crystal & system & theory & remark & result \\
\hline
one P guest atom on free-standing monolayer 1H-MoS$_2$ in which one S of the top face is swapped for O & at the transition state for permeation & r²SCAN+rVV10 & bonds of the sheet break open & substrate deformation energy 6.52 eV; net spin magnetisation 1 μB \\
one Cd atom on free-standing monolayer 1H-WSe2 with two neighbouring empty Se columns & at the transition state for passing through & r²SCAN+rVV10 & - & energy cost of deforming the sheet 0.65 eV \\
one Hf atom on free-standing monolayer h-BN with a 21.8° tilt boundary of pentagons and heptagons, with N-N bonds & at the transition state for passing through & r²SCAN+rVV10 & the highest hop lies on one face, not in the crossing & energy cost of deforming the sheet 1.12 eV \\